DFT results

compound	space group	case	theory	remark	result
SnGe3	C2	(100) surface, 10.4 Å film, hydrogen-capped	PET-MAD-S 1.6 (machine-learned potential)	-	surface formation energy with respect to the bulk and H2 molecules 0.464 J m⁻²
Ni2FeMn2	C2/m	-	DFT-r2SCAN	doubtful: it includes the strain energy of another functional's geometry	mixing enthalpy with respect to R-3m Mn2Fe3 and R-3m Mn2Ni3 -56.99 meV per atom
VMnInF6(11-20) surface	P312	11.0 Å thick film	r2SCAN+rVV10	-	E_vac − E_VBM 5.3 eV
ordered CrW0.5Mo0.5C2	Pmm2	-	DFT-r2SCAN	-	a 2.738 Å; unit cell dimension b 2.820 Å; c 9.690 Å
1T-SiTe2	P-3m1	Mn atom occupying a Si lattice site, on 1 of 9 sublattice sites	DFT (LDA)	-	spin polarization P close to the Fermi level -6.14 %; maximum local spin moment 2.731 Bohr magnetons
InYI6	C2	nanosheet, thickness 1 layer	HSE06+D3	-	electron affinity (EA) 4.4 eV
In2Ca2S5	P-3m1	nanosheet, thickness 1 layer	r2SCAN+D3(BJ)	-	cleaving energy 0.3 J m⁻²
In5PtCa	P4/mmm	Ge atom occupying an In lattice site (11-fold site), on 1 of 20 sublattice sites	rev-vdW-DF2	-	electronic DOS in a window of about ±0.4 eV centered on the Fermi energy 0.372 states/eV per atom
CuBi3O6	P2/m	(110) surface, 12.6 Å film	DFT-HSE06	-	E_vac − E_VBM 6.0 eV
VZrSe4	P2/m	nanosheet, thickness 1 layer	rVV10	-	cleaving energy 0.5 J m⁻²
GaNiZr4	I422	-	DFT-HSE06	-	computed band gap 0.0 eV
CdGe2O5(010) surface	P-1	9.9 Å thick film	DFT-HSE06	-	average distance from each atom to its closest neighbor 1.795 Å; separation of the film's two opposite outermost atomic planes 9.516 Å; shortest nearest-neighbor distance 1.692 Å